First-principles data

manganese platinum oxide (Mn2PtO6) (No. 60) (double counting: following, bands: pbesol, kelvin: 600, wavelength: 633) was studied in PBEsol+DMFT at 600 K with no U on the anions, where its paramagnetic band gap in the DMFT optical calculation equals 1.0 eV, its R(633 nm) from DMFT equals 34 %, its DMFT absorption coefficient at 633 nm equals 21.9 per μm, its photon energy at α = 5 × 10⁴ cm⁻¹ for an insulator in DMFT equals 1.2 eV and its DMFT solar absorptance of an insulating film 200 nm thick equals 75 %.

ZnGaTiN3 (P21) was studied in r2SCAN, where its incompressibility equals 180 GPa.

AlBN2 (No. 3) was studied in r2SCAN, where its E_f equals -1.41 eV atom⁻¹.

CsSrAsSe4 (Pnma) was studied in r²SCAN+rVV10, where its E_f equals -1.13 eV atom⁻¹.

Measurements on GeO2 (P42/mnm) find an optical gap of 5.35 eV (rutile, direct-allowed transition). rutile germanium oxide (No. 136) was studied in HSE06, where its computed band-gap energy equals 3.74 eV.

Within r2SCAN, sodium calcium nickel hydride (NaCaNi2H6) (No. 225) is found to have an E_f of -0.39 eV atom⁻¹.

Fe2TaGa (Fm-3m) (no spin) was studied in r2SCAN, where its density equals 11.95 g/cm³ and its atomisation energy per atom equals 5.18 eV atom⁻¹.

ScSbO4 (No. 119) was studied in PBEsol, where its full-QHA α_V/3 at 300 K (PBEsol) equals 2.6 ppm/°C and its PBEsol share of the thermal expansion from γ > 0 modes offset by γ < 0 modes at 300 K equals 36 %.

Within r²SCAN+rVV10, InAs2O6 (No. 162) is found to have an E_f of -1.38 eV atom⁻¹.

Within r2SCAN, bismuth tetroxide (No. 216) is found to have an incompressibility of 104 GPa.

Within r2SCAN, the (211) surface plane of titanium tungsten nitride (TiW3N4) (No. 221) is found to have a surface energy of 0.24 J/m².

neodymium lutetium scandium oxide (NdLuSc2O6) (No. 26) (temperature: 300) was studied in HSE06, where its lattice contribution to the thermal conductivity at 300 K, maximum over all directions (Boltzmann transport, HSE06) equals 2.31 W/(m K), its directionally averaged lattice thermal conductivity κ_L of the isotopically pure crystal at 300 K from the HSE06 phonon BTE equals 2.20 W/(m K), its relative contribution of four-phonon processes to the scattering of heat-carrying modes at 300 K, from the Boltzmann transport equation with HSE06 equals 20.0 %, its Λ at κ_cum/κ_L = 0.5 (HSE06 phonon BTE, 300 K) equals 23.2 nm, its κ_L along a at 300 K (HSE06, BTE) equals 2.07 W/(m K) and its lattice contribution to the thermal conductivity along b at 300 K (Boltzmann transport, HSE06 hybrid functional) equals 2.20 W/(m K).